B3LYP-D4/C-PCM with no outer waters predicts that [Hf(C6H4O2)(OH)3(H2O)]- in aqueous media (distorted octahedral, singlet, ligand bound by 2 phenolic O; ligand, in any protonation state: catecholate) has a shortest bond length from Hf to the ligand's phenolic O of 2.132 Å, a longest bond length from Hf to the ligand's phenolic O of 2.147 Å, a shortest bond length from Hf to hydroxide of 2.034 Å, a longest bond length from Hf to hydroxide of 2.044 Å and a bond length from Hf to water of 2.389 Å.